Simulation summary

- KLaMoO4 (P4/nmm, #129), bismuth substitutional on molybdenum, 1 in 4: vdW-DF-C09 density of states within about 0.4 eV of the Fermi level 0.290 states/eV per atom, spin polarisation near the Fermi level 40.05 %, net spin moment of the cell 3.643 μB, largest spin moment on one atom 0.814 μB